DFT results

tetragonal YBiOS2 [P4/nmm], (001) surface plane
functional: r²SCAN+rVV10
surface energy: 0.3 J/m2

tetragonal MgAl2Se4 [P-42m], (100) surface plane
functional: r²SCAN+rVV10
surface energy: 0.6 J/m2

orthorhombic Mg2(BO3)(OH) [Pnma], (021) surface plane
functional: r²SCAN+rVV10
surface energy: 0.9 J/m2

tetragonal NaMn2NS [P4mm], (100) surface plane
functional: r²SCAN
surface energy: 0.8 J/m2